r2SCAN+rVV10 predicts that Ti(NMe2)4 adsorbed on Ge(100)-(2×1), with one H on each dimer atom (molecular adsorption, coverage 0.78 nm⁻²) has a shortest non-bonded adsorbate Ti to surface H distance of 3.12 Å and a largest change in Ti–N bond distance upon adsorption of 0.014 Å.